First-principles data

According to MACE-MPA-0 (machine-learned potential), tetragonal Al5Ni4Pt [P4/mmm] (remark: without LO-TO splitting) has a top zone-centre optical mode of 339 cm-1.